Calculated properties

Q: What does r²SCAN+rVV10 give for LiYPaS4 (Imma)?
A: The formation energy is -1.98 eV/atom.

Task: estimate the r²SCAN result for Zn2InVO6 (C2/c).
Answer: DOS effective mass md* of the conduction band 2.2 m0, effective conduction band density of states (300 K) 8.3e+19 cm^-3, spacing of the two lowest CBs 0.01 eV, effective mass of a hole (m*h) 3.8 m0, density-of-states mass md* for holes 6.6 m0 and valence band effective density of states Nv at 300 K 4.3e+20 cm^-3

Task: estimate the r²SCAN+rVV10 result for Ce4SnSe3 (I4/mmm).
Answer: Ce–Se nearest-neighbor distance 3.01 Å and Ce–Sn nearest-neighbor distance 3.07 Å

Task: estimate the r²SCAN + SOC result for Rb2Sn2BiSb (P3m1).
Answer: hole-band spin splitting 110 meV, CB spin splitting 76 meV and k-linear conduction-band spin-splitting coefficient 1.5 eV Å

Q: What does r²SCAN give for TiCu4Ag (F-43m)?
A: The elastic shear modulus is 68.5 GPa, the E is 179 GPa, the Poisson's ratio ν is 0.31, the density ρ is 8.62 g/cc, the bulk modulus −V(∂P/∂V) is 153 GPa and the universal anisotropy is 0.08.

Task: estimate the r²SCAN result for Na4Sc3NpSe8 (R-3m).
Answer: Np-site μ_spin magnitude (incl. SOC) 3.51 μ_B

Q: What does r²SCAN give for Tl2ZrF6 (P42/mnm)?
A: The mh (∥ ab) is 2.0 m0 and the hole eff. mass (c direction) is 1.0 m0.

Task: estimate the r²SCAN result for MgCu4Zn (F-43m).
Answer: ratio of absorption cross-section to particle volume for a small sphere suspended in water at wavelengths of 400 to 700 nm 21 μm²/μm³ and ratio of absorption cross-section to particle volume for a small sphere suspended in water at wavelengths of 700 to 1350 nm 1.6 μm²/μm³

Q: What does r²SCAN give for SrYPt2As2 (P63/mmc)?
A: The Sr 4d projected DOS at the Fermi level (states/eV per Sr atom) is 0.13, the Y 4d projected DOS at the Fermi level (states/eV per Y atom) is 0.28, the Pt 5d projected DOS at the Fermi level (states/eV per Pt atom) is 0.28, the As 4s projected DOS at the Fermi level (states/eV per As atom) is 0.020 and the As 4p projected DOS at the Fermi level (states/eV per As atom) is 0.33.

Q: What does r²SCAN+rVV10 give for SrMnGaP (P4/nmm)?
A: The main component Vzz of the EFG tensor at Sr is -4.88 ×10²¹ V/m², the Sr-site field-gradient asymmetry parameter is 0.00, the abs(CQ) for Sr is 36.0 MHz, the highest ν_NQR(Sr) is 6.00 MHz, the main component Vzz of the EFG tensor at Mn is 1.63 ×10²¹ V/m² and the Mn-site field-gradient asymmetry parameter is 0.00.

Q: What does HSE give for Ba3Pd4Bi2 (C2/m)?
A: The theoretical bandgap is 0.00 eV.

Q: What does r²SCAN+rVV10 give for WSeS (P-3m1)?
A: The incompressibility is 56 GPa.

Task: estimate the r²SCAN result for Sr3Mg6In5 (Immm).
Answer: mean Bader charge on strontium atoms 1.30 e, mean Bader charge on magnesium atoms 1.24 e and mean Bader charge on indium atoms -2.27 e

Q: What does r²SCAN give for K2IrCuH6 (P-3m1)?
A: The abs(CQ) for Cu is 56.2 MHz, the highest ν_NQR(Cu) is 28.1 MHz, the main component Vzz of the EFG tensor at H is 1.11 ×10²¹ V/m², the H-site field-gradient asymmetry parameter is 0.08, the abs(CQ) for H is 0.076 MHz and the highest ν_NQR(H) is 0.059 MHz.

Q: What does r²SCAN give for CaZn12 (I4/mmm)?
A: The reflection dip wavelength λ_dip is 710 nm and the reflectance at the dip is 70 %.

Q: What does r²SCAN give for NbIr (P21/m)?
A: The resistivity–mean free path product along the worst axis is 18.3 ×10⁻¹⁶ Ω m².